DFT results

| Compound | Case | Method | Remark | Result |
|---|---|---|---|---|
| clean α-Al$_{2}$O$_{3}$(0001) surface with an adsorbed Ag_2 cluster | lowest-energy non-flat-lying structure | r2SCAN+rVV10 | - | min. d(Ag–Ag), intracluster 2.53 Å; distance to the nearest surface O atom 2.50 Å; overall charge state of the cluster from Bader charge analysis -0.03 e; μ$_{spin}$(cluster), Hirshfeld 0.0 μB; cluster/support interaction energy with the isolated cluster kept at its adsorbed geometry (positive for attraction) 1.14 eV |
| adsorbed silver cluster of 2 atoms on clean TiC(100) | minimum-energy surface-parallel geometry | r2SCAN+rVV10 | - | min. d(Ag–Ag), intracluster 2.69 Å; distance to the nearest surface C atom 2.16 Å; overall charge state of the cluster from Bader charge analysis 0.09 e; μ$_{spin}$(cluster), Hirshfeld 0.6 μB; cluster/support interaction energy with the isolated cluster kept at its adsorbed geometry (positive for attraction) 2.44 eV |
| cluster of 2 Ag atoms on the clean (100) surface of distorted cubic TaN | minimum-energy surface-parallel geometry | DFT-PBEsol | a soft, vacancy-free slab, unlike the real crystal | min. d(Ag–Ag), intracluster 2.73 Å; distance to the nearest surface N atom 2.82 Å; overall charge state of the cluster from Bader charge analysis -0.56 e; μ$_{spin}$(cluster), Hirshfeld 0.0 μB; cluster/support interaction energy with the isolated cluster kept at its adsorbed geometry (positive for attraction) 2.43 eV |
| adsorbed silver cluster of 3 atoms on clean MgO(100) | lowest-energy non-flat-lying structure | r2SCAN+rVV10 | - | min. d(Ag–Ag), intracluster 2.60 Å; distance to the nearest surface O atom 2.32 Å; overall charge state of the cluster from Bader charge analysis -0.23 e; μ$_{spin}$(cluster), Hirshfeld 0.8 μB; cluster/support interaction energy with the isolated cluster kept at its adsorbed geometry (positive for attraction) 1.67 eV |
| a 3-atom Ag cluster on TiN(111), with a full layer of O in the places of the next N | lowest heaped or upright form | r2SCAN+rVV10 | an idealized termination | min. d(Ag–Ag), intracluster 2.61 Å; distance to the nearest surface O atom 2.27 Å; overall charge state of the cluster from Bader charge analysis 0.79 e; μ$_{spin}$(cluster), Hirshfeld 0.0 μB; cluster/support interaction energy with the isolated cluster kept at its adsorbed geometry (positive for attraction) 2.76 eV |
| Ag_3/Ge(100)-p(2×2), clean, asymmetric dimers | minimum-energy surface-parallel geometry | r2SCAN+rVV10 | may include a change of the surface itself | min. d(Ag–Ag), intracluster 2.74 Å; distance to the nearest surface Ge atom 2.56 Å; overall charge state of the cluster from Bader charge analysis 0.18 e; μ$_{spin}$(cluster), Hirshfeld 0.0 μB; cluster/support interaction energy with the isolated cluster kept at its adsorbed geometry (positive for attraction) 5.00 eV |
| Ag5 cluster adsorbed on the bare WC(0001) surface with W termination | lowest-energy non-flat-lying structure | r2SCAN+rVV10 | - | min. d(Ag–Ag), intracluster 2.70 Å; distance to the nearest surface W atom 2.75 Å; overall charge state of the cluster from Bader charge analysis -0.94 e; μ$_{spin}$(cluster), Hirshfeld 0.0 μB; cluster/support interaction energy with the isolated cluster kept at its adsorbed geometry (positive for attraction) 8.89 eV |
| adsorbed silver cluster of 5 atoms on clean ZrN(100) | minimum-energy surface-parallel geometry | r2SCAN+rVV10 | - | min. d(Ag–Ag), intracluster 2.69 Å; distance to the nearest surface N atom 2.69 Å; overall charge state of the cluster from Bader charge analysis -1.61 e; μ$_{spin}$(cluster), Hirshfeld 0.0 μB; cluster/support interaction energy with the isolated cluster kept at its adsorbed geometry (positive for attraction) 6.40 eV |
| 3-atom Ag cluster on Ru(0001), with a full layer of H in fcc hollows | lowest-energy non-flat-lying structure | r2SCAN+rVV10 | - | min. d(Ag–Ag), intracluster 2.65 Å; distance to the nearest surface H atom 2.09 Å; overall charge state of the cluster from Bader charge analysis 0.35 e; μ$_{spin}$(cluster), Hirshfeld 0.0 μB; cluster/support interaction energy with the isolated cluster kept at its adsorbed geometry (positive for attraction) 3.74 eV |
| Ag_4 on Si(111) terminated with 1 ML CH$_{3}$, counted as one CH$_{3}$ per top Si atom | minimum-energy surface-parallel geometry | r2SCAN+rVV10 | the flat form may be barely stable, or a saddle | min. d(Ag–Ag), intracluster 2.59 Å; distance to the nearest surface H atom 2.74 Å; overall charge state of the cluster from Bader charge analysis 0.04 e; μ$_{spin}$(cluster), Hirshfeld 0.0 μB; cluster/support interaction energy with the isolated cluster kept at its adsorbed geometry (positive for attraction) 0.67 eV |
| silver cluster (n = 2) on a bare monoclinic-phase HfO$_{2}$($\bar{1}$11) substrate | minimum-energy surface-parallel geometry | r2SCAN+rVV10 | - | min. d(Ag–Ag), intracluster 2.59 Å; distance to the nearest surface O atom 2.23 Å; overall charge state of the cluster from Bader charge analysis 0.06 e; μ$_{spin}$(cluster), Hirshfeld 0.0 μB; cluster/support interaction energy with the isolated cluster kept at its adsorbed geometry (positive for attraction) 1.89 eV |
| Ag4/Mo(110) | lowest-energy non-flat-lying structure | r2SCAN+rVV10 | - | min. d(Ag–Ag), intracluster 2.72 Å; distance to the nearest surface Mo atom 2.75 Å; overall charge state of the cluster from Bader charge analysis -0.70 e; μ$_{spin}$(cluster), Hirshfeld 0.0 μB; cluster/support interaction energy with the isolated cluster kept at its adsorbed geometry (positive for attraction) 7.69 eV |
| Ag4/Cu(100) | lowest-energy non-flat-lying structure | r2SCAN+rVV10 | - | min. d(Ag–Ag), intracluster 2.71 Å; distance to the nearest surface Cu atom 2.54 Å; overall charge state of the cluster from Bader charge analysis -0.15 e; μ$_{spin}$(cluster), Hirshfeld 0.0 μB; cluster/support interaction energy with the isolated cluster kept at its adsorbed geometry (positive for attraction) 6.85 eV |
| Ag4/Al(111) | minimum-energy surface-parallel geometry | r2SCAN+rVV10 | - | min. d(Ag–Ag), intracluster 2.82 Å; distance to the nearest surface Al atom 2.62 Å; μ$_{spin}$(cluster), Hirshfeld 0.0 μB; cluster/support interaction energy with the isolated cluster kept at its adsorbed geometry (positive for attraction) 6.01 eV |